DFT results

Formula & Symmetry & Case & experiment & Method & Result \\
\hline
Pa2Sr2O7 & P21, #4 & - & - & r2SCAN & density 6.68 g/cm³; energy above competing phases 70 meV/atom; cohesive energy 6.94 eV/atom \\
NiCd7Si8As12P4 & P1 & - & - & B3LYP & density 4.57 g/cm³; energy above competing phases 23 meV/atom \\
SnCd2GeN4 & Pmn21, #31 & - & - & r2SCAN & density 6.86 g/cm³; energy above competing phases 94 meV/atom; cohesive energy 3.52 eV/atom \\
Y2Si2O7 & C2, #5 & - & Y2Si2O7 (phase not stated): density 4.06 g/cm³ & PBEsol & density 4.25 g/cm³; energy above competing phases 73 meV/atom \\
CrTlGeSeS3 & P-1, #2 & - & - & r2SCAN & density 4.57 g/cm³; energy above competing phases 36 meV/atom; cohesive energy 3.61 eV/atom \\
ZnBe2S3 & Imm2 & - & - & r2SCAN+rVV10 & density 3.13 g/cm³; energy above competing phases 16 meV/atom; cohesive energy 4.25 eV/atom \\
CdI & P-3m1, #164 & - & - & r2SCAN+rVV10 & density 5.36 g/cm³; energy above competing phases 57 meV/atom; cohesive energy 1.87 eV/atom \\
W7Nb2C8O2 & R3m, #160 & - & - & r2SCAN & density 12.89 g/cm³; energy above competing phases 104 meV/atom; cohesive energy 7.65 eV/atom; states at Fermi level 0.17 per eV per atom \\
Hf20SrS12 & P2/m, #10 & - & - & r2SCAN & density 10.01 g/cm³; energy above competing phases 47 meV/atom; cohesive energy 6.25 eV/atom; states at Fermi level 0.22 per eV per atom \\
MgAc2SiO6 & Fm-3m, #225 & - & - & r2SCAN & density 8.57 g/cm³; energy above competing phases 37 meV/atom; cohesive energy 6.48 eV/atom \\
NbLaO4 & Cmc21, #36 & - & NbLaO4 (monoclinic, C2/c): density 5.906 g/cm³ (powder, X-ray density, XRD unit cell) & r2SCAN & density 5.98 g/cm³; energy above competing phases 33 meV/atom; cohesive energy 7.01 eV/atom \\
Sn3GeSe4 & Pm, #6 & - & - & r2SCAN+rVV10 & density 5.85 g/cm³; energy above competing phases 14 meV/atom; cohesive energy 3.54 eV/atom \\
ScBi31As16S32 & Pm, #6 & spin-restricted & - & r2SCAN+rVV10 & density 7.09 g/cm³; cohesive energy 3.21 eV/atom \\
WSm6O12 & R-3, #148 & - & - & r2SCAN & density 7.70 g/cm³ \\
Ir7Mg4As6 & Im-3m, #229 & - & - & r2SCAN & density 11.76 g/cm³; energy above competing phases 6 meV/atom; cohesive energy 4.85 eV/atom; states at Fermi level 0.35 per eV per atom \\
AlGaFe2B2 & Pmm2, #25 & - & - & r2SCAN & density 5.94 g/cm³; energy above competing phases 125 meV/atom; cohesive energy 4.83 eV/atom; states at Fermi level 0.33 per eV per atom \\
TaSrN2 & P4/nmm, #129 & - & - & r2SCAN & density 7.77 g/cm³; cohesive energy 6.01 eV/atom; states at Fermi level 0.562 per eV per atom \\
V4Sn3O16 & C2/m, #12 & - & - & r2SCAN & density 4.36 g/cm³; energy above competing phases 39 meV/atom; cohesive energy 5.39 eV/atom \\
Ti4GaGe3Sb3Te & P-4m2 & - & - & r2SCAN & density 7.06 g/cm³; energy above competing phases 59 meV/atom; cohesive energy 4.06 eV/atom; states at Fermi level 0.48 per eV per atom \\
La4SnO4Cl2 & I4/mmm & - & - & r2SCAN+rVV10 & density 5.72 g/cm³; energy above competing phases 4 meV/atom; cohesive energy 6.34 eV/atom \\
KInSe & P63mc & - & - & r2SCAN+rVV10 & density 3.96 g/cm³; energy above competing phases 121 meV/atom; cohesive energy 2.94 eV/atom \\
Al3FeSb4 & P-4m2, #115 & - & - & r2SCAN & density 4.48 g/cm³; energy above competing phases 145 meV/atom; cohesive energy 3.27 eV/atom \\
NH4InSeS & P212121, #19 & - & - & r2SCAN+rVV10 & density 3.34 g/cm³; energy above competing phases -28 meV/atom; cohesive energy 3.33 eV/atom \\
GaCo4Fe7 & P-1, #2 & - & - & r2SCAN & density 8.27 g/cm³; energy above competing phases 53 meV/atom; cohesive energy 4.67 eV/atom; states at Fermi level 0.42 per eV per atom \\